Calculated properties

1. MgZnO2 [R-3m], +0.75% biaxial strain in the (0001) plane: DFT (PBE) a 3.060 Å, lattice constant c 29.60 Å, crystal density 5.051 g/cc, mean nearest-neighbor separation 2.145 Å, shortest Zn–X distance (X in the first shell) 2.167 Å, longest Zn–neighbour distance in the first coordination sphere 2.177 Å
2. HfSe4Zr, two-dimensional (2D) nanosheet: DFT (PBEsol) a 3.733 Å, length of lattice vector b 6.442 Å, mean nearest-neighbor separation 2.660 Å, thickness excluding van der Waals radii 3.153 Å, shortest Hf–X distance (X in the first shell) 2.655 Å, longest Hf–neighbour distance in the first coordination sphere 2.661 Å
3. Mg3O4Zn [P3m1]: DFT (PBEsol) a 3.284 Å, lattice constant c 10.18 Å, crystal density 3.532 g/cc, mean nearest-neighbor separation 1.976 Å, shortest O–X distance (X in the first shell) 1.966 Å, longest O–neighbour distance in the first coordination sphere 1.998 Å
4. EuGa3Ir2 [Cmcm]: PBE+U a 10.07 Å, length of lattice vector b 7.989 Å, lattice constant c 5.689 Å
5. FePt2Ni [P4/mmm], +2.4% uniaxial strain along [001]: DFT (PBE) a 2.700 Å, lattice constant c 7.580 Å, crystal density 15.16 g/cc, mean nearest-neighbor separation 2.690 Å, shortest Ni–X distance (X in the first shell) 2.690 Å, longest Ni–neighbour distance in the first coordination sphere 2.700 Å [measured: unstrained FePt2Ni (ferronickelplatinum, P4/mmm): a = 3.871, c = 3.635 Å, density = 15.39 g/cm³]
6. CMo3N3Ti [P3m1]: DFT (PBE) a 2.881 Å, lattice constant c 11.34 Å, crystal density 7.939 g/cc, mean nearest-neighbor separation 2.151 Å
7. Co2Nb [P6422], under 4.5 GPa pressure: DFT (PBE) a 4.533 Å, lattice constant c 6.422 Å, crystal density 9.188 g/cc, mean nearest-neighbor separation 2.508 Å, mean distance d_avg of the 10 nearest atoms from the Co site 2.574 Å
8. alpha-alumina, under 15 GPa pressure: DFT (PBEsol) a 4.691 Å, lattice constant c 12.76 Å, crystal density 4.177 g/cc, mean nearest-neighbor separation 1.828 Å, shortest O–X distance (X in the first shell) 1.828 Å, longest O–neighbour distance in the first coordination sphere 1.939 Å [measured: Al2O3 (hexagonal, R-3c) at ambient pressure: a = 4.75, c = 12.99 Å (single crystal); Al2O3 (α, R-3c) at ambient pressure: density = 3.97 g/cm³ (theoretical density)]
9. Fe10Mo2Sm [Immm]: DFT (PBE) a 4.717 Å, length of lattice vector b 8.562 Å, lattice constant c 8.626 Å
10. fcc copper: DFT (PBE) a 3.624 Å [measured: a = 3.615 Å (fcc)]
11. In2Cu [Fm-3m], at 20 GPa, started as I4/mmm: DFT (PBEsol) a 5.894 Å, crystal density 9.509 g/cc, mean nearest-neighbor separation 2.552 Å, minimum nearest-neighbour distance for Cu 2.552 Å
12. Cd7S4Te4Zn [R3m], +3% uniaxial strain parallel to [0001]: DFT (PBEsol) a 4.267 Å, lattice constant c 87.81 Å, crystal density 5.365 g/cc, mean nearest-neighbor separation 2.605 Å, shortest Zn–X distance (X in the first shell) 2.334 Å, longest Zn–neighbour distance in the first coordination sphere 2.538 Å
13. Co3Mn2Pd [P3m1]: DFT (PBEsol) a 2.515 Å, lattice constant c 12.21 Å, crystal density 9.755 g/cc, mean nearest-neighbor separation 2.430 Å, shortest Pd–X distance (X in the first shell) 2.515 Å, longest Pd–neighbour distance in the first coordination sphere 2.638 Å
14. MoN2Ti [P63/mmc], under 16 GPa pressure: DFT (PBEsol) a 2.786 Å, lattice constant c 10.96 Å, crystal density 7.751 g/cc, mean nearest-neighbor separation 2.101 Å, shortest Mo–X distance (X in the first shell) 2.135 Å, longest Mo–neighbour distance in the first coordination sphere 2.135 Å
15. silver [R-3m]: DFT (r2SCAN) a 2.908 Å, lattice constant c 21.32 Å, crystal density 10.33 g/cc, mean nearest-neighbor separation 2.902 Å, minimum nearest-neighbour distance for Ag 2.902 Å [measured: Ag (Fm-3m): density = 10.5 g/cm³ (pure)]
16. TaWMoN3 [P3m1], +2% biaxial strain in the (0001) plane: DFT (PBE) a 2.965 Å, lattice constant c 8.526 Å, crystal density 12.86 g/cc, mean nearest-neighbor separation 2.209 Å, shortest Mo–X distance (X in the first shell) 2.233 Å, longest Mo–neighbour distance in the first coordination sphere 2.245 Å